First-principles data

At the LC-ωPBE-D3(BJ)/SMD//B3LYP-D4 level, the aqueous cleavage of the Si-O bond of Si(OSi(OH)3)2F-OSi(OH)3 (a cluster model of SiO2) by H3PO4 (3 added explicit waters, c(etchant) = 1 mol/L, along the associative path) (remark: this method missed its lab check) shows a Gibbs free energy of activation ΔG‡ at 25 °C for the greatest climb from the reactants or any previously reached minimum of 68.6 kJ/mol and a per-bond log10 TST rate (rate in s⁻¹) for 1 M etchant at T = 25 °C of 0.8.
At the r2SCAN+rVV10 level, anatase TiO2 with 4 In for Ti and 4 Sb for Ti in 8 formula units (lowest arrangement found, stress-free, space group I-4m2) (remark: not checked against measurements) shows a fractional contribution of oxygen to the valence band edge of 0.99, an O contribution to the conduction band minimum of 0.37, a Sb contribution to the conduction band minimum of 0.32 and an In contribution to the conduction band minimum of 0.31.
According to PBE0-D3(BJ)//ωB97X-D3(BJ), the gas-phase dissociative ionization e⁻ + MgCp(SH) → MgCp + SH⁺ + 2 e⁻ (remark: not checked against measurements) has a 0 K thermochemical limit for the reaction of 13.89 eV.
At the DLPNO-CCSD(T)/CBS//B3LYP-D4 plus ωB97M-V/SMD solvation level, HF attack on a GeH$_{2}$(SiH$_{3}$)-SiH$_{3}$ cluster representing SiGe with Ge–Si bond rupture in aqueous medium (3 additional explicit water molecules, 1 M etchant, direct pathway without adduct formation) (remark: this method missed its lab check; the change with temperature is unreliable; ωB97M-V's barriers for Ge and SiGe are far above those from measured etch rates) shows a per-bond log10 TST rate (rate in s⁻¹) for 1 M etchant at T = 80 °C of -16.8.
At the B2GP-PLYP-D3(BJ)//ωB97X-D3(BJ) level, the gas-phase DEA pathway from Mn(OH)$_{2}$ to the fragment anion OH⁻ and its neutral counterpart Mn(OH) (remark: not checked against measurements) shows a 0 K thermochemical limit for the reaction of 2.62 eV.
At the HSE06 on r2SCAN geometries level, an O atom (bonded to 3 In and 1 Zn; 2.75 Å from the defect) at an O vacancy holding two H (charge 0; as two H on metals; the missing O was bonded to 2 In and 2 Zn; nearest metals Zn at 2.1 Å, In at 2.2 Å, Zn at 2.6 Å, In at 3.2 Å and Ga at 3.4 Å) in amorphous InGaZnO4 of low density (5.24 g/cm³) (remark: such values missed their lab check; a learned potential made the glass; includes a lasting rearrangement of the glass) shows a C_Q (e²qQ/h) of ¹⁷O of 2.78 MHz.
According to rev-vdW-DF2, the dissociation of adsorbed (CH$_{3}$)$_{3}$CNH into adsorbed (CH$_{3}$)$_{3}$CN and H on W(110) (remark: not checked against measurements) has a reaction energy relative to isolated adsorbed species, without coadsorbate interactions of -1.23 eV.
At the rev-vdW-DF2 level, adsorbed cyclo[CCCCHCHCH] on the Si-terminated tetragonal WSi$_{2}$(112) surface (remark: this method missed its lab check) shows a reaction energy of formation from gaseous CH$_{4}$ and gaseous H$_{2}$ of 6.69 eV.
According to transition-state theory on optB88-vdW//r2SCAN+rVV10, the reaction C6H11O* + H* → C6H12O at a full inhibitor layer of 3-hexyne (bound by hexyne + H* → C6H11*; 2.8 per nm²) on Cu$_{2}$O(100) surface bearing 5.6 bridging OH groups per nm², representing the native oxide of copper (1.43 nm² supercell) (remark: r2SCAN+rVV10 missed its lab check on layers' densities and losses) has a log10(net TOF / s⁻¹) at 150 °C, without competing reactions of -15.2, a log10(net TOF / s⁻¹) at 250 °C, without competing reactions of -8.6, a log10(net TOF / s⁻¹) at 350 °C, without competing reactions of -4.1 and a log10(net TOF / s⁻¹) at 450 °C, without competing reactions of -0.9.
According to r2SCAN, an O atom (bonded to 1 In and 3 Zn; 3.19 Å from the defect) at an O vacancy (charge 0; the missing O was bonded to 1 In, 1 Ga and 2 Zn; nearest metals In at 1.5 Å, Ga at 1.8 Å, Zn at 1.8 Å, Zn at 2.8 Å and Ga at 3.7 Å) in a-InGaZnO (In:Ga:Zn = 2:1:1) (remark: not checked against measurements; a learned potential made the glass; with the core hole its sign may differ) has an initial-state contribution to the O 1s binding energy shift from the average over O atoms in the defect-free film of -0.10 eV and an initial-state O 1s core-level shift (CLS) from the same atom's binding energy in the pristine structure of -0.01 eV.
At the HSE06 level, the N-for-O substitution in amorphous Ga-Zn oxide with 1 Ga to every 2 Zn (first shell of the O site before the defect is introduced: Ga at 1.87 Å, Zn at 1.99, 2.20 and 2.21 Å) (remark: a learned potential made the glass; not checked against measurements, and a related check on crystals missed; the RPA puts such levels lower in energy; one site in one model) shows an E$_{c}$ − ε(1+/1-) of 1.45 eV.
At the HISS level, a Si dangling bond (backed by two Si and one O) near the interface of Hf0.5Zr0.5O2/SiO2 on Si(001) (0.6 Å into the Si from interface 1, the upper (001) face of Si against SiO2) (remark: one site in one model; shallow levels aren't counted) shows a charge state of lowest formation energy with E$_{F}$ at the silicon valence band edge of 1 e and an equilibrium defect charge for the Fermi level at E$_{C}$ of Si of 0.00 e.
At the r2SCAN+rVV10 level, one Ar atom in GeS$_{2}$ (amorphous) (single-cell bottleneck, center-to-nearest-atom distance 2.48 Å in the pristine glass, closest approach 3.02 Å between Ar and S, evaluated at the transition state) (remark: a learned potential made the glass; the top is approximate, as no saddle converged) shows a net Bader charge of the argon atom of -0.03 e, a maximum displacement magnitude among the glass matrix atoms of 0.65 Å and a glass deformation energy E$_{def}$ of 0.37 eV.
According to rev-vdW-DF2, TiF$_{4}$ adsorbed on the bare (111) facet of Cu (molecular adsorption, coverage 1.14 nm⁻²) (remark: the same calculation in r2SCAN+rVV10 missed its lab check) has an E$_{ad}$ (negative values indicate attraction to the surface) of -0.22 eV.
According to RPBE, cluster of 2 Cu atoms on Rh(111) (most favorable adsorption geometry found, cluster unreacted with the surface) (remark: the same calculation in r2SCAN+rVV10 missed its lab check) has a per-atom dissociation energy of the supported cluster into isolated adatoms of 0.10 eV, a ΔE for detaching one adatom to infinite separation on the surface of 0.21 eV, an energy per atom above the bulk-metal reference of 0.35 eV and a mean adsorption energy per atom relative to free atoms (positive = exothermic) of 2.69 eV.
According to one-shot HSE06 on r2SCAN+rVV10 orbitals and geometries, a free-standing (100) film of 8 cation layers cut from tetragonal (P42/nmc) Hf0.5Zr0.5O2 (indexed on a 3.6 × 3.6 × 5.2 Å cell, Hf and Zr in alternate planes, with 3 × (O replaced by NH) on each face per 37 Å² cell) (remark: not checked against measurements; it may have no barrier to the lower form; rough, as the bare film leaves this phase; only metastable) has a reaction energy relative to the bare film per O replaced by NH, with NH$_{3}$ consumed and H$_{2}$O released (negative if favorable) of 1.108 eV.
According to PW6B95-D3(BJ)//ωB97X-D3(BJ), the gas-phase protolysis NiCp2 + N2H4 → Ni(NH2NH)Cp + CpH (remark: the same calculation in ωB97M-V missed its lab check on activation energies) has a transition-state enthalpy relative to the separated reactants at 298 K for the triplet pathway of 138.4 kJ/mol.
According to LAK on r2SCAN geometries, a hydroxyl's H at an O vacancy holding two H (charge +2) in a-Ga$_{2}$O$_{3}$ (remark: such values missed their lab check, which had only other elements; a learned potential made the glass) has a ²H quadrupole coupling e²qQ/h (C_Q), average magnitude over 4 sites of 0.205 MHz, a magnitude of the ²H NQCC C_Q, lowest of 4 sites of 0.153 MHz, a ²H quadrupole coupling e²qQ/h (C_Q), largest magnitude among 4 sites of 0.247 MHz and a 1σ dispersion in the magnitude of C_Q (e²qQ/h) for ²H over 4 sites of 0.041 MHz.
According to ωB97M-V//ωB97X-D3(BJ), the gas-phase dissociation IrCp(py)⁺ (rearranged) → IrCp + pyridine⁺ (py: pyridine) (remark: not checked against measurements) has an E$_{diss}$ at 0 K of 5.95 eV.
According to PBEsol ΔSCF on r2SCAN+rVV10 geometries, a surface Ru atom (bonded to H, 6 Al and 4 Ru; level with the adsorbate-free surface's top heavy atom) beside intact adsorbed Ru(EtCp)2 on pristine RuAl (110) facet (1.00 nm⁻² coverage) (remark: its lab check passed, but had no case like this; partly dissociated, with a bond stretched by over 18%; at best metastable, as a reacted form is lower) has a Ru 3d5/2 binding energy shift relative to the substrate peak of -0.04 eV.
According to HSE06 on r2SCAN geometries, an O atom (of a hydroxyl; neighbours Ga at 1.86 Å (which has 4 O), In at 2.31 Å (6 O), Zn at 2.39 Å (5 O); H at 0.973 Å; 0.97 Å from the defect) at interstitial H (charge +1; as a hydroxyl; nearest metals Ga at 2.4 Å, In at 2.5 Å, Zn at 2.8 Å, Ga at 2.9 Å and In at 3.4 Å) in a-InGaZnO (In:Ga:Zn = 2:2:1) (remark: such values missed their lab check; a learned potential made the glass) has a C_Q (e²qQ/h) of ¹⁷O of -6.05 MHz and a η (EFG) of 0.85.
According to transition-state theory with Eckart tunneling on r2SCAN-D4//ωB97X-D3(BJ), RhCl(CO)$_{2}$ + CH$_{4}$ → RhH(CH$_{3}$)Cl(CO)$_{2}$ (gas phase, oxidative addition) (remark: the same calculation in ωB97M-V missed its lab check on rates; may be far slower at low pressure) has a common logarithm of the high-pressure limiting rate coefficient in cm³ molecule⁻¹ s⁻¹ at 100 °C of -20.9, a common logarithm of the high-pressure limiting rate coefficient in cm³ molecule⁻¹ s⁻¹ at 200 °C of -19.2, a common logarithm of the high-pressure limiting rate coefficient in cm³ molecule⁻¹ s⁻¹ at 300 °C of -18.0 and a common logarithm of the high-pressure limiting rate coefficient in cm³ molecule⁻¹ s⁻¹ at 400 °C of -17.2.
According to HSE06 ΔSCF on r2SCAN+rVV10 geometries, an O atom (bonded to S, and to Si of the surface) of intact adsorbed MeSO3H on dried amorphous SiO2, with strained, exposed Si and 1.4 free OH per nm² (coverage 0.69 per nm²) (remark: not checked against measurements; one small patch, and a learned potential made the glass; the surface is metastable, as it has a lower form; at best metastable, as a reacted form is lower) has an O 1s core-electron binding energy (CEBE) shift referenced to O attached to S in an isolated CH3SO3H molecule of 1.34 eV.
At the optB88-vdW//rev-vdW-DF2 level, the reaction CH3NH* → CH2NH* + H* on Mo(111) (remark: not checked against measurements) shows a reaction energy relative to isolated adsorbed species, without coadsorbate interactions of -0.15 eV.
According to PBE0-D3(BJ)//ωB97X-D3(BJ), the reactant complex of the gas-phase ligand exchange IrF6 + BCl3 → IrClF5 + BCl2F (quartet) (remark: not checked against measurements; strong spin-orbit coupling is left out) has an enthalpy minus the summed enthalpies of the isolated reactants, all at 298 K of 35.5 kJ/mol.
According to RPBE, the Σ35 (513)[11-2] symmetric tilt grain boundary in fcc Al (remark: not checked against measurements) has a work of separation of 1.39 J m-2.
According to optB86b-vdW, a bilayer of α-In2Se3 (fourfold side down) on α-In2Se3 (fourfold side up) in AcBbA AbBcA stacking (+4% in-plane biaxial strain, sites labeled bottom to top, uppercase for anions and lowercase for cations) (remark: not checked against measurements; sensitive to the choice of valence shells) has an energy referenced to the AcBbA BcCaB stacking sequence of 123.13 meV per unit cell and a perpendicular distance between facing atomic planes of neighbouring layers of 3.825 Å.
At the LDA on r2SCAN geometries level, 1/3[-12-10](10-10) slip in ZnS (space group P6$_{3}$mc) (d = 2.20 Å between the atomic planes on either side of the cut) (remark: not checked against measurements) shows an unstable stacking fault energy γ$_{usf}$ with in-plane relaxation also allowed of 907 mJ/m².
According to HSE06-D3(BJ)//r2SCAN+rVV10, the reaction O-H* + SiMe3(NMe2) → O-SiMe3* + HNMe2 (SiMe3(NMe2) = (dimethylamino)trimethylsilane) on OH/NH-covered β-Si$_{3}$N$_{4}$(0001), with 6.0 OH nm⁻² and 6.0 NH nm⁻² (1.50 nm² supercell) (remark: r2SCAN+rVV10 missed its lab check on barriers; a higher saddle may lie on the way; the saddle covers only part of the step; the slab has a lower form) has a ΔE‡ (from the adsorbed state) of 0.62 eV and a transition-state level, with the zero of energy at the separated reactants of -0.36 eV.
According to r2SCAN, an O atom (bonded to 2 In, 1 Ga and 1 Zn at 1.99 to 2.22 Å) in amorphous In-Ga-Zn oxide (In:Ga:Zn = 1:2:1) (defect-free, quenched sample 4) (remark: such values missed their lab check; a learned potential made the glass) has a C_Q (e²qQ/h) of ¹⁷O of -2.00 MHz and a η (EFG) of 0.59.
According to scalar-relativistic Hartree-Fock, the Na–Re pair (neutral atoms, isolated) (lowest-lying state found, measured from the free-atom dissociation limit) (remark: not checked against measurements; lacks spin-orbit coupling, which matters here) has an E$_{int}$ at R = 1.5 Å of 15.96 eV, an E$_{int}$ at R = 1.6 Å of 11.60 eV, an E$_{int}$ at R = 1.8 Å of 6.566 eV, an E$_{int}$ at R = 2 Å of 3.950 eV, an E$_{int}$ at R = 2.2 Å of 2.327 eV and an E$_{int}$ at R = 2.4 Å of 1.326 eV.
According to PBEsol ΔSCF on r2SCAN+rVV10 geometries, a surface Ru atom (bonded to 9 Ru, and to Al of the adsorbate; level with the adsorbate-free surface's top heavy atom; one of 2 alike) beside reacted AlMeCl2 (split into CH3AlCl (on Ru) and Cl (on Ru)) on pristine Ru(0001) (0.99 nm⁻² coverage) (remark: its lab check passed, but had no case like this; other products may be lower) has a BE(Ru 3d5/2) relative to the Fermi edge with single-line experimental calibration of 279.48 eV and a Ru 3d5/2 binding energy shift relative to the substrate peak of -0.51 eV.